Calculations on As2 Sb2 Te3 (space group C2/m) with rVV10 yield a density of states within about 0.4 eV of the Fermi level of 0.201 states/eV per atom.

Calculations on a neutral aluminum-on-titanium antisite defect (next to 6 Al, 4 Pd and 4 Ti) in Al2 Pd2 Ti3 (space group R-3m) (simulation box of 28 atoms) with r2SCAN meta-GGA yield a density of states within about 0.4 eV of the Fermi level of 0.536 states/eV per atom, a spin polarisation near the Fermi level of 18.44 %, a net spin moment of the cell of 12.87 μB and a largest spin moment on one atom of 1.258 μB.